[r2SCAN meta-GGA] Ru3PtAl4 [R-3m, no. 166]: average volume per atom = 13.4 Å^3/atom
[HSE06 hybrid DFT] SnSb2Te4 [R-3m, no. 166], Li(Sn), 1 in every 4 substituted (remark: doubtful: it includes the strain energy of another functional's geometry): substitution energy E_sub = -1.02 eV
[DFT (PBEsol)] Y2Au2In [P4/mbm], neutral Y vacancy, 30-atom cell, from the pure elements: defect formation energy = 3.24 eV
[r2SCAN meta-GGA] YCu3P2 [P-1, no. 2], V(Y)^{0}, periodic cell with 24 atoms (remark: doubtful: this method may have relaxed the cell to another structure than the given one): density of electronic states g(E) within roughly 0.4 eV on either side of the Fermi level = 0.273 states/eV per atom
[HSE06 hybrid DFT] Ti6Ir7Al16 [Fm-3m, no. 225]: ΔHf = -0.90 eV atom⁻¹
[r2SCAN meta-GGA] Pt6AuGa [P4/mmm, no. 123], Ag(Au), 1 in every 4 substituted: substitution energy E_sub = -0.17 eV
[r2SCAN meta-GGA] SrGa3Al4 [P4/mmm], Sn substituting for Al, 1 in 16: density of electronic states g(E) within roughly 0.4 eV on either side of the Fermi level = 0.255 states/eV per atom
[r2SCAN meta-GGA] TaRh4Al5 [P4/mmm, no. 123], (110) slab, 6.2 Å thick layer: mean nearest-neighbour (NN) spacing = 2.551 Å, vertical distance between the film's topmost and bottommost nuclei = 4.307 Å, smallest interatomic separation = 2.472 Å
[r²SCAN+D3(BJ)] Ca3RhIn3Ge2 [P-62m, no. 189], (10-10) slab, 12.7 Å thick layer: surface energy per unit area = 1.15 J m⁻²
[HSE06 hybrid DFT] Ti5Zn2Al [I4/mmm], Nb substituting for Ti (next to 4 Al and 8 Ti), 1 in 20: density of electronic states g(E) within roughly 0.4 eV on either side of the Fermi level = 0.714 states/eV per atom
[HSE06 hybrid DFT] FeNi4Al [C2/m, no. 12]: calculated VBM–CBM gap = 0.00 eV
[r2SCAN meta-GGA] ZrTi5C6 [P4/mmm], neutral C vacancy (site 3 of 4), 48-atom cell, from the pure elements: defect formation energy = 0.67 eV